First-principles data

crystal, symmetry, system, theory, result
tetragonal Mg1 Se2 Zn1, P4̄m2, "bismuth-on-magnesium substitution, an ordered alloy", r2SCAN+rVV10, Bader charge of the Bi atom (defect charge +1) 1.11 e
clean GaAs(110), -, "neutral Bi atom on As's site, 1.35 nm² cell", r2SCAN+rVV10, Bader charge of the Bi atom (in the top atomic layer) -0.17 e; Bader charge of the Bi atom (in the second atomic layer) -0.34 e; Bader charge of the Bi atom (in the third atomic layer) -0.37 e; Bader charge of the Bi atom (in the fourth atomic layer) -0.35 e; Bader charge of the Bi atom (in the sixth atomic layer) -0.37 e